First-principles data

Within PBEsol, perovskite NaMoO<sub>3</sub> is found to have a mass density of 4.811 g/cm³, a nearest-neighbor distance averaged over all atoms of 2.091 angstrom, an a of 3.862 angstrom and a minimum pair distance r<sub>min</sub> around Mo sites of 1.931 angstrom.
Within PBEsol, Ga3 Y1 [#221] is found to have a mass density of 6.639 g/cm³, a nearest-neighbor distance averaged over all atoms of 2.976 angstrom, an a of 4.209 angstrom and a mean bond length between the Y site and its 12 nearest neighbours of 2.976 angstrom.
Cu3 Ir1 Ti2 W2 [#107] was studied in PBE, where its mass density equals 12.03 g/cm³, its nearest-neighbor distance averaged over all atoms equals 2.613 angstrom, its a equals 4.504 angstrom, its lattice constant c equals 11.52 angstrom and its mean bond length between the Ir site and its 14 nearest neighbours equals 2.839 angstrom.
Al1 As1 In1 Sb1 [#25] was studied in PBEsol, where its mass density equals 4.931 g/cm³, its nearest-neighbor distance averaged over all atoms equals 2.584 angstrom, its a equals 4.299 angstrom, its unit-cell parameter b equals 4.343 angstrom, its lattice constant c equals 6.107 angstrom and its mean bond length between the In site and its 4 nearest neighbours equals 2.714 angstrom.